Sc6SbAs5 [C2/m] by r2SCAN meta-GGA => heat of formation -1.49 eV per atom
TlCr4VS8 [Cm] by r2SCAN meta-GGA => heat of formation -1.04 eV per atom
K3PaSi2O8 [P-3m1] by r2SCAN meta-GGA => heat of formation -2.92 eV per atom
ZrPdZn2 [F-43m] by r2SCAN meta-GGA => heat of formation -0.49 eV per atom